Calculated properties

We ran AM05 on ZnAuAs in No. 215 and found that its calculated E_g is 0.00 eV.
When SbAl4N2As3 in No. 119 is calculated with DFT-HSE06, the calculated E_g is 0.00 eV.
We ran HSEsol on Al2CrNb3C2 in No. 156 and found that its calculated E_g is 0.00 eV.
We ran DFT-r2SCAN on Fe3C in No. 167 (parallel spins) and found that its calculated E_g is 0.00 eV. When Fe3C (Pnma) is measured, the band gap is 0 eV (a metal, no gap).